DFT results

RuLa3Mg (space group No. 221), (001)-plane biaxial strain: +0.5% by PBEsol => density of states N(E) averaged over approximately EF ± 0.2 eV 0.945 states/eV per atom, elastic strain energy 0.422 meV per atom, mean in-plane stress σ∥ (positive = tensile) 0.454 GPa
Ta3Ru4Zn (space group R-3m) by PBEsol => density of states N(E) averaged over approximately EF ± 0.2 eV 0.535 states/eV per atom, VRH shear modulus G 103.8 GPa, E_Hill 275.1 GPa, c11 408.4 GPa, c12 188.7 GPa, c13 187.9 GPa
SnInCu2 (space group No. 65) by LDA => density of states N(E) averaged over approximately EF ± 0.2 eV 0.339 states/eV per atom, average band velocity magnitude at EF 10.58 10⁵ m/s
Cd2Pd4Mg3 (space group No. 164), using the Mg3Pd4In2 cell parameters by PBEsol => density of states N(E) averaged over approximately EF ± 0.2 eV 0.350 states/eV per atom, c11 169.2 GPa, c12 80.20 GPa, c13 55.06 GPa, c33 149.7 GPa, c44 19.92 GPa